DFT results

PBEsol on HSE06 geometries gives Ru on Zr's site in monoclinic ZrO2 [P21/c] (charge -3, spin 1/2, about C1 symmetry, nucleus: Zr with 7 O at 2.12 to 2.30 Å and 1 Ru at 2.68 Å, 2.68 Å from the atom with the most spin) (remark: hardly checked against measurements for such a metal; this charge is never the stable one; the isotropic part lacks core polarization) a ⁹¹Zr dipolar hyperfine term T (A∥ = a_iso + 2T) of 0.93 MHz. DD-PBE0 predicts that one N atom replacing one O atom in amorphous Ga-Zn oxide (Ga:Zn atomic ratio 5:1) (remark: a learned potential made the glass; not checked against measurements, and a related check on crystals missed; the sites that gave a value needn't be typical) has a standard deviation σ of the site-resolved reaction energies for filling oxygen vacancies of charge +2 from ½N2 to give defects of charge -1 with the Fermi level at the bottom of the conduction band of 0.74 eV. DFT-HSE06 gives a sulfur–vacancy defect pair (SP–VIn) in InP (minimum-energy configuration at every charge state) a relaxation volume (charge state -1, electron reservoir at the VBM) of -12.7 Å3, a relaxation volume (charge state -1, electron reservoir at the CBM) of -26.9 Å3, a minimum dE_f/dε over defect orientations for biaxial tensile strain in the (001) plane, q = -1, E_F at the VBM of 39 meV/%, an upper bound over defect orientations of the formation energy change per unit tensile biaxial strain in the (001) plane, charge -1, Fermi level at VBM of 57 meV/%, a strain sensitivity of the defect formation energy under [110] uniaxial tensile stress, signed minimum over orientations (q = -1, Fermi level at VBM) of 10 meV/% and a maximum strain derivative of the defect formation energy over orientations, uniaxial tension along [110], charge state -1, Fermi level at the VBM of 46 meV/%. BEEF-vdW + harmonic transition-state theory on rescaled rev-vdW-DF2 geometries and vibrations gives inward diffusion of N at the Si-terminated TaSi2(10-12) surface (the most weakly bound atom of an adsorbed layer of 4.9 N atoms/nm² (5 per cell), with the others left on the surface, from its most stable site on the surface to that up to 2.15 Å deep) (remark: not checked against measurements) a log10 k (k in s⁻¹) at 200 °C of 3.1, a log10 k (k in s⁻¹) at 300 °C of 4.9 and a log10 k (k in s⁻¹) at 400 °C of 6.1. r2SCAN+rVV10 gives (001)-oriented polar orthorhombic Hf0.5Zr0.5O2 (space group Pca2_1) between short-circuited nitrogen-terminated TiN(111) electrodes (8 cation planes thick, ordered alloy, rock-salt TiN strained to fit the film, abrupt single-domain model, polarization counted from cubic fluorite, with 1/2 O removed for each outermost cation at its top interface, polarized toward the top interface, planes counted from the interface that the polarization points away from) (remark: not checked against measurements; an electrode reconstructed) a polar cation–anion off-centring along the film normal in cation layer 2 of 0.31 angstrom, a polar cation–anion off-centring along the film normal in cation layer 3 of 0.32 angstrom, a polar cation–anion off-centring along the film normal in cation layer 4 of 0.32 angstrom, a polar cation–anion off-centring along the film normal in cation layer 5 of 0.33 angstrom, a polar cation–anion off-centring along the film normal in cation layer 6 of 0.32 angstrom and a polar cation–anion off-centring along the film normal in cation layer 7 of 0.30 angstrom. r2SCAN ΔSCF on r2SCAN+rVV10 geometries predicts that an O atom (in C7H9O3Ru; bonded to 2 O) of the adsorbed product of the step O-Ru(EtCp)* + O3 → O-Ru(EtCpO3)* (earlier: Ru(EtCp)(dmpd) binds at O-H and loses dmpd as Hdmpd; dmpd = 2,4-dimethylpentadienyl) on α-cristobalite SiO2(101) with 4.9 single silanols per nm² (coverage 0.61 per nm²) (remark: its lab check passed, but had no case like this; the product may have lower forms; less sure, as electrons probably drifted into a level that the hole pulls down) has an E_B(O 1s) (adsorbate-free surface E_vac = 0, calibrated to one experimental line) of 540.17 eV, an E_B(O 1s) − E_B(substrate O 1s) of 2.20 eV and an O 1s final-state shift vs. the substrate line of -0.65 eV. DFT-HSE06 gives a fluorine–niobium defect pair (FO–NbHf) in m-HfO2 (charge -1, spin 1/2, on the O site with 3 Hf at a mean 2.08 Å, about C1 symmetry, nucleus: Hf with 7 O at 2.05 to 2.26 Å, 5.69 Å from the atom with the most spin) (remark: hardly checked against measurements for such a metal; this charge is never the stable one; the isotropic part lacks core polarization) a ¹⁷⁷Hf principal hyperfine coupling constant (smallest in magnitude) of -5.91 MHz, a hafnium-177 hyperfine interaction tensor eigenvalue with the middle absolute value of -6.33 MHz and a ¹⁷⁷Hf HFC principal value A_ii (greatest in magnitude) of -6.62 MHz. DFT-PBEsol predicts that the band of the antisymmetric N-H stretch of weakly hydrogen-bonded NH2 bonded to Si (7 modes per cell) at the reacting site before the step N-H* + HfI4 → N-HfI3* + HI on β-Si3N4(0001) with 6.0 NH2/nm² and 6.0 NH/nm² (A_cell = 1.5 nm²) has a mean internuclear distance r of the bonds taking part in the stretch of 1.023 angstrom.